PBEsol+DMFT predicts that Lu2V2O7 (Fd-3m) (on the lattice of Lu2Zr2O7) has a largest long-lived d-shell local moment in the paramagnetic state of 1.018 μ_B and a maximum equal-time d-shell moment of 1.537 μ_B.

Experiment gives unstrained C (graphite, P63/mmc) a band gap of 0.0 eV (0 K). mTASK gives graphite (C) (P63/mmc) (+1.5% uniaxial strain along [1-100], other dimensions held) a calculated band gap of 0.00 eV.

HSE06 predicts that Hf2SiGeO8 (Cmmm) (remark: doubtful: it includes the strain energy of another functional's geometry) has a ΔH_f of -2.87 eV atom⁻¹.

LDA gives TiBiO3 (Pm-3m) (remark: doubtful: it includes the strain energy of another functional's geometry) a ΔH_f of -2.45 eV atom⁻¹.

r2SCAN gives Pt2AgNiSi4 (Pm) (+3% biaxial strain in the (001) plane) a longest Ni–X distance (X = first-shell neighbor) of 3.033 angstrom and an ε_zz (z normal to the (001) plane) of -2.914 %.

WC gives H8As2ClF (F-43m) a mean atomic volume of 11.0 Å³/atom.

RPA@r2SCAN predicts that TaTe2 (tantalum ditelluride) (R-3m) (remark: doubtful: it includes the strain energy of another functional's geometry) has a ΔH_f of -0.38 eV atom⁻¹.

PET-OMAD-S (machine-learned potential) gives InGa3N2As2 (Cmm2) a mean atomic volume of 17.5 Å³/atom.